Computed values

At the HSE06 hybrid DFT level, Hf substituting for Zr (11-fold site) in Zr6Bi2As (P31m) (1 in 18) shows an electronic density of states near the Fermi level (within about 0.4 eV) of 0.590 states/eV per atom.
At the DFT-LDA level, TiCrC2 (P63/mmc) shows an electronic density of states near the Fermi level (within about 0.4 eV) of 0.246 states/eV per atom.
At the DFT (PBEsol) level, Ru3Rh2CoAl6 (Immm) shows an electronic density of states near the Fermi level (within about 0.4 eV) of 0.485 states/eV per atom.
According to TM, a neutral Ru monovacancy in La2RuPd (Fm-3m) (32-atom cell) has an electronic density of states near the Fermi level (within about 0.4 eV) of 0.627 states/eV per atom.